Calculated properties

| Formula | Symmetry | System | Method | Result |
|---|---|---|---|---|
| ordered BaSe0.25Te0.75 | Cmmm | +0.8% (001) biaxial strain | DFT-r2SCAN | lowest optical phonon at the zone centre (negative if imaginary) 44.74 cm⁻¹; mean electronic relative permittivity 5.168; long-wavelength refractive index (mean over directions) 2.273 |
| Al4BP5 | I-4m2 | - | DFT-PBEsol | lowest optical phonon at the zone centre (negative if imaginary) 95.62 cm⁻¹; mean lattice thermal conductivity at 300 K 32.80 W/(m K); lattice thermal conductivity across the c axis at 300 K 35.51 W/(m K); mean lattice thermal conductivity at 300 K with a single isotope of each element 32.92 W/(m K) |